First-principles data

1. P21/c monoclinic phase of HfO2 with La dopants on 6.25% of cation sites and Nb co-dopants on 6.25%, epitaxial constraint: polar phase (001), biaxial strain -2%, orientation of lowest energy for this phase, 1 SQS, Hf28La2Nb2O64: LDA (remark: not checked against measurements) ΔE vs. polar Pca21 film -14.5 meV per formula unit
2. P21/c Hf0.5Zr0.5O2, epitaxial constraint: polar phase (011), biaxial strain -2%, orientation of lowest energy for this phase, 1 SQS, Hf16Zr16O64: r2SCAN (remark: not checked against measurements) ΔE vs. polar Pca21 film -52.1 meV per formula unit
3. monoclinic (P21/c) HfO2 with Gd on 6.25% of the cation sites and compensating vacancies on 1.56% of the O sites, clamped to the polar phase's (001) plane at -1% biaxial strain, in its own lowest orientation, one quasi-random Hf30Gd2O63 cell: PBEsol (remark: not checked against measurements) ΔE vs. polar Pca21 film -32.8 meV per formula unit
4. P21/c monoclinic phase of ZrO2 with La dopants on 6.25% of cation sites and Ta co-dopants on 6.25%, epitaxial constraint: polar phase (001), biaxial strain +2%, orientation of lowest energy for this phase, 1 SQS, Zr28La2Ta2O64: PBEsol (remark: not checked against measurements) ΔE vs. polar Pca21 film -64.8 meV per formula unit
5. antipolar Pbca-ZrO2 with 3.12% of the host cations replaced by zinc and 1.56% of the oxygen sites left vacant to compensate, epitaxial constraint: polar phase (111), biaxial strain +2%, orientation of lowest energy for this phase, 1 SQS, Zr31ZnO63: PBEsol (remark: not checked against measurements) ΔE vs. polar Pca21 film 6.5 meV per formula unit
6. tetragonal (P42/nmc) ZrO2 with Sn on 6.25% of the cation sites, clamped to the polar phase's (111) plane at +2% biaxial strain, in its own lowest orientation, one quasi-random Zr30Sn2O64 cell: r2SCAN (remark: the same calculation in r2SCAN+rVV10 missed its lab check; the tetragonal cell is distorted, and is tetragonal only on average) ΔE vs. polar Pca21 film 12.5 meV per formula unit
7. polar orthorhombic (Pca21) ZrO2 with uncompensated vacancies on 1.56% of the O sites, clamped to the polar phase's (111) plane at +2% biaxial strain, in its own lowest orientation, Zr32O63 cell: LDA (remark: not checked against measurements) ΔE vs. polar Pca21 film 0.0 meV per formula unit
8. charge-compensated Y-doped tetragonal ZrO2 (P42/nmc) with Y on 12.5% of cation sites and vacancies on 3.12% of O sites, epitaxial constraint: polar phase (001), biaxial strain -2%, orientation of lowest energy for this phase, 1 SQS, Zr28Y4O62: PBEsol (remark: the same calculation in r2SCAN+rVV10 missed its lab check; a more distorted form of the stress-free polar phase is lower) ΔE vs. polar Pca21 film -60.7 meV per formula unit